First-principles data

wurtzite aluminum nitride, substitutional Ti impurity at the Al site neighboring H in an interstitial position, charge -1, spin 1/2, about Cs symmetry, nucleus: Al with 4 N at 1.86 to 1.90 Å, 3.13 Å from the atom with the most spin | r²SCAN on HSE06 geometries | e²qQ/h of ²⁷Al: -1.51 MHz | Voronoi spin population of the atom: 0.006 electrons
corundum (alumina), substitutional Ga impurity at the Al site neighboring an O self-interstitial, charge -1, spin 1/2, about C1 symmetry, nucleus: Al with 6 O at 1.83 to 2.05 Å, 1.85 Å from the atom with the most spin | HSE06 hybrid DFT (remark: this charge is never the stable one) | e²qQ/h of ²⁷Al: -7.57 MHz | asymmetry parameter η: 0.76 | Voronoi spin population of the atom: -0.004 electrons | site-projected net spin of s character (PAW sphere): -0.002 electrons | p contribution to the site's PAW-sphere spin magnetisation: -0.003 electrons | Nd↑ − Nd↓ in the atom's PAW sphere: -0.001 electrons